Calculated properties

[GGA-PBE] CePtSi2 [Cmcm, no. 63], (001) slab, t_film = 6.4 Å: work function = 3.96 eV